Computed values

Within DFT-r2SCAN, TaNbMo₂C₃ (R3m) is found to have a calculated electronic band gap of 0.00 eV.
ScInZn₂Rh₂O₈ (C2/m) was studied in r²SCAN+rVV10, where its conduction-band effective mass equals 0.54 m_e.